CSi7 (Cm), (010) surface, 3.6 Å film; WC; electron affinity χ 4.41 eV
SiGe(010) surface (Imm2, No. 44), d_slab = 12.9 Å, hydrogen termination; HSE; electron affinity χ 3.62 eV